DFT results

- an O vacancy with added Se near the interface of amorphous SiO2 on amorphous InGaZnO4, 1.3 Å into the amorphous InGaZnO4 from interface 1: TASK (remark: one site in one model; a metastable level in HSE06; the glass itself may hold the carrier; includes a wider rearrangement of the stack; an unsure charge correction; the same calculation in HSE06 missed its lab check) Et − Ev (+4/+3), a-InGaZnO₄ 1.66 eV